Computed values

crystal & space group & case & method & remark & result \\
\hline
Hf3TiFe4 & P4/mmm & - & r2SCAN & - & DOS within ~0.2 eV of E$_F$ 0.216 states/eV per atom; G$_H$ 104.6 GPa; Young's modulus (Voigt–Reuss–Hill average) 264.2 GPa; C11 378.1 GPa; C12 85.51 GPa; C13 91.03 GPa \\
ordered ZrPtSe$_{2.5}$Te$_{1.5}$ & P3m1 & - & rev-vdW-DF2 & - & density 7.532 g/cm³; average nearest-neighbor distance 2.673 Å; cell parameter a 3.866 Å; c-axis lattice parameter 23.00 Å; average distance from the Zr site to its 6 nearest neighbors 2.764 Å \\
AlPt$_6$Zr & P4/mmm & - & EAM (force field) & without LO-TO splitting & highest-frequency Γ mode without LO–TO splitting 258 cm-1 \\
CrMo$_8$ & I4/mmm & -2% biaxial strain in the (001) plane & r2SCAN & - & mean atomic volume 14.8 Å³ per atom \\
PbPdHf & F$\bar{4}$3m & - & HSE06 & - & Poisson's ratio (Hill) 0.303; polycrystalline longitudinal sound velocity 4.005 km/s; transverse wave speed c$_T$ in a polycrystalline solid 2.128 km/s; Θ$_D$ (elastic) 253.3 K \\
CdAsP & C2 & - & LDA & - & DOS within ~0.2 eV of E$_F$ 0.299 states/eV per atom \\
CoFeCrYC & Pmmm & - & PBEsol & - & net spin moment 0.41 μB/atom \\
Zn$_8$Ta$_3$Hf & P3m1 & on the lattice of HfZr3Zn8 & r2SCAN & - & DOS within ~0.4 eV of E$_F$ 0.709 states/eV per atom \\
Ir$_3$Si$_2$ & P$\bar{3}$m1 & - & vdW-DF3-opt1 & - & enthalpy of formation -0.60 eV/atom \\
TiSHCl & R3m & - & PBEsol+DMFT & - & maximum PM-phase persistent d-shell moment 0.043 Bohr magnetons; instantaneous d-shell moment (maximum over sites) 1.488 Bohr magnetons \\
V2Ru3Ir3 & R-3m & - & HSE06 & doubtful: the k-mesh, or the interpolation on it, may be too coarse & DOS within ~0.2 eV of E$_F$ 0.645 states/eV per atom \\
ordered AlP$_{0.4}$As$_{0.2}$Sb$_{0.4}$ & Cm & - & PBEsol & doubtful: it relaxed to a cell whose proportions differ from the given one's by over 8% & harmonic mean of the directional hole effective masses 0.295 m₀; total-energy difference E − E(ordered Imm2) -10.03 meV atom⁻¹ \\
MnO & Cm & at 2 GPa & PBEsol & - & net spin moment 0.00 μB/atom \\
Pd$_5$Ni$_7$Ti$_2$Sc$_2$ & I$\bar{4}$2m & - & PBEsol & - & DOS within ~0.4 eV of E$_F$ 0.752 states/eV per atom \\
Al$_4$Pt$_2$NiRh & Imm2 & - & r2SCAN & doubtful: the k-mesh, or the interpolation on it, may be too coarse & cell parameter a 5.934 Å; c-axis lattice parameter 12.20 Å \\
Sc6Ni2Ru3 & Immm & - & r2SCAN & - & incompressibility 119 GPa \\